* Al3PSb2 (P3m1, No. 156): PET-OMAD-S (machine-learned potential) formation enthalpy -0.20 eV per atom
* BaMg4Sb4Sr (C2/m, No. 12): PET-OMAD-S (machine-learned potential) formation enthalpy -0.77 eV per atom
* rutile-type iridium dioxide: r²SCAN formation enthalpy -0.95 eV per atom; vs experiment: formation enthalpy = -241.5 kJ/mol (298 K)
* NTiW (Pmn2_1, No. 31): r²SCAN formation enthalpy -0.91 eV per atom
* NbW (Pm-3m, No. 221): revPBE formation enthalpy -0.04 eV per atom
* MoN2Zr (P-6m2, No. 187): GGA-PBE formation enthalpy -0.90 eV per atom
* Ir2PtRh (P4/mmm, No. 123): GGA-PBE (remark: doubtful: it includes the strain energy of another functional's geometry) formation enthalpy 0.26 eV per atom
* CaCd2P2 (P-3m1, No. 164): r²SCAN formation enthalpy -0.72 eV per atom
* CaCAs2 (R-3m): GGA-PBE (remark: doubtful: it includes the strain energy of another functional's geometry) formation enthalpy 0.21 eV per atom
* C15 Al2Ca (Fd-3m, No. 227): LAK formation enthalpy -0.34 eV per atom; vs experiment: formation enthalpy = -100 kJ/mol
* CaLi2O4Pb (I-42m, No. 121): MACE-MPA-0 (machine-learned potential) formation enthalpy -1.94 eV per atom
* NbTaW2 (P4/mmm, No. 123): PET-OMAD-S (machine-learned potential) formation enthalpy -0.05 eV per atom
* CNNbTi (I4_1md, No. 109): GGA-PBE formation enthalpy -1.24 eV per atom
* TaNbC2 (P4/mmm): GGA-PBEsol formation enthalpy -0.66 eV per atom
* CLaRu (P4/nmm, No. 129): GGA-PBEsol formation enthalpy -0.05 eV per atom
* GeIn2Li (Fm-3m, No. 225): PET-MAD-S 1.6 (machine-learned potential) formation enthalpy 0.00 eV per atom
* BeZrSi (P63/mmc): TPSS (remark: doubtful: it includes the strain energy of another functional's geometry) formation enthalpy -0.79 eV per atom
* Ga3NP2 (Imm2, No. 44): GGA-PBEsol formation enthalpy -0.35 eV per atom
* GaIn2P3 (I-4m2, No. 119): GGA-PBEsol formation enthalpy -0.25 eV per atom
* HgS2Zn (P3m1, No. 156): r²SCAN formation enthalpy -0.59 eV per atom
* Sn3SrTe4 (Pm-3m, No. 221): PET-OMAD-S (machine-learned potential) formation enthalpy -0.64 eV per atom
* CHfN2Ti2 (P3m1, No. 156): PET-OMat-S (machine-learned potential) formation enthalpy -1.50 eV per atom
* MgO2Zn (I4_1/amd, No. 141): GGA-PBEsol formation enthalpy -2.08 eV per atom
* BrCl3H4Sr4 (I4mm, No. 107): PET-OMAD-S (machine-learned potential) formation enthalpy -1.60 eV per atom
* AgTaW2 (Cmm2): PET-OMat-S (machine-learned potential) formation enthalpy 0.22 eV per atom
* Ba2CuO2I (R-3m): GGA-PBEsol formation enthalpy -2.05 eV per atom
* CaO3Zn2 (I4/mmm, No. 139): SCAN (remark: doubtful: it includes the strain energy of another functional's geometry) formation enthalpy -2.05 eV per atom
* ZrTaGe2 (P4/mmm): GGA-PBEsol formation enthalpy -0.37 eV per atom
* PtRuSi2Zr (I-4m2, No. 119): SevenNet-0 (machine-learned potential) formation enthalpy -0.88 eV per atom
* CdIn2 (Fm-3m): PET-OMat-S (machine-learned potential) formation enthalpy 0.05 eV per atom
* Ca3S4Sr (Pm-3m, No. 221): PET-OMAD-S (machine-learned potential) formation enthalpy -2.20 eV per atom
* Sc2BC2 (I4/mmm): AM05 formation enthalpy -0.57 eV per atom